[hybrid DFT (HSE06)] Sc2In2SeTe5, nanosheet (remark: doubtful: the step to a band edge, which was taken from another method's bands, may not hold here): calculated band gap = 0.85 eV
[DFT-PBEsol] NbMo (space group Cmmm), +1.5% biaxial strain in the (100) plane: volume = 16.6 Å³/atom
[DFT (r2SCAN)] δ2-molybdenum mononitride, at 10 GPa: density of states within about 0.2 eV of the Fermi level = 0.452 states/eV per atom, mean Fermi velocity = 7.180 10⁵ m/s
[HSE06+D3(BJ)] SbP4TaO10 (space group Pc): calculated band gap = 2.70 eV
[DFT-PBEsol] MnFePd3Ni3 (space group P-4m2): formation energy = -0.07 eV/atom
[PET-OMAD-S+D3(BJ) (machine-learned potential)] diantimony tritelluride, nanosheet, +0.5% biaxial strain in its plane (remark: without LO-TO splitting): highest zone-center phonon = 182 cm-1
[DFT-PBEsol] Nb2C (space group P-3m1), +2.4% biaxial strain in the (0001) plane: lowest optical phonon at the zone centre (negative if imaginary) = 147.7 cm⁻¹
[DFT-PBEsol] Ti2Ga2SnGe (space group P4mm), +0.5% uniaxial strain along [110]: mean transverse strain = -0.083 %
[GFN1-xTB (tight binding)] NbWSe4 (space group P-3m1) (remark: without LO-TO splitting): highest zone-center phonon = 303 cm-1
[WC] HfCoNi2Si4 (space group Pm): density of states within about 0.2 eV of the Fermi level = 0.459 states/eV per atom
[DFT-PBEsol] Na3PS2Se2 (space group Cc), P1 order (remark: doubtful: the cells may differ in a second way, such as a distortion that only some of them made, so their differences needn't come from the stated change): lattice constant a = 10.11 Å, lattice constant b = 9.965 Å, lattice constant c = 7.104 Å, β of the conventional cell = 92.81 °
[DFT-PBEsol] SnSi5C6 (space group P3m1), -3% uniaxial strain along [1-100], other dimensions held: energy relative to the unstrained cell = 14.24 meV/atom, uniaxial stress, positive in tension = -13.67 GPa
[DFT (r2SCAN)] NaLaSn2O6 (space group Fm-3m), at 7.5 GPa: volume = 12.6 Å³/atom
[DFT (r2SCAN)] mercury(II) telluride (space group P3_221), at 1 GPa: lowest optical phonon at the zone centre (negative if imaginary) = 22.46 cm⁻¹
[DFT-PBEsol] Mn6O (space group P-31m): density = 8.351 g/cm³, mean distance to the nearest neighbour = 1.923 Å, lattice constant a = 4.498 Å, lattice constant c = 3.922 Å, mean distance from the Mn site to its first shell of neighbours = 1.923 Å
[DFT-PBE] Ge5SiN8 (space group F-43m), +2% biaxial strain in the (111) plane: lattice constant a = 8.319 Å, density = 5.808 g/cm³, mean distance to the nearest neighbour = 1.919 Å, shortest distance from N to its first shell of neighbours = 1.825 Å, longest distance from N to its first shell of neighbours = 2.055 Å, strain normal to the (111) plane = -0.547 %